DFT results

Calculations on Pd2CuSn (P4/mmm, #123) with DFT (r2SCAN) yield a V/N of 15.4 A^3/atom.
Calculations on CrAg3Te4 (P-43m) (on the lattice of CrAg3Se4) with TASK yield a net magnetic moment μ of 0.19 μB/atom.
With DFT-PBEsol, we obtain for TaCo5 (C2/m, #12) a formation energy of -0.08 eV per atom.
Calculations on MgHg5Se2Te4 (P3m1, #156) with PET-OMat-S (machine-learned potential) yield a lowest zone-centre optic mode frequency (negative when imaginary) of 14.80 cm^-1.
Calculations on Ba2BiH (P4/nmm) with hybrid DFT (HSE06) yield a C33 of 74.18 GPa, a C44 of 16.10 GPa, a polycrystalline Poisson's ratio ν (Hill average) of 0.216, a longitudinal sound velocity v_l (polycrystalline) of 3.068 km s⁻¹, a polycrystalline transverse sound velocity of 1.846 km s⁻¹ and a Debye temperature from elastic constants of 189.2 K.
With DFT-PBEsol, we obtain for Ag2CuSnTe4 (Aem2, #39) a V/N of 29.9 A^3/atom.
Calculations on NbW3Se5Te3 (P3m1, #156) (+3% [0001] uniaxial strain) with hybrid DFT (HSE06) yield a calculated energy gap of 0.00 eV.
With r²SCAN+SOC, we obtain for Ti2GaC (R3m) (-1% uniaxial strain along [1-100]) a calculated energy gap of 0.00 eV.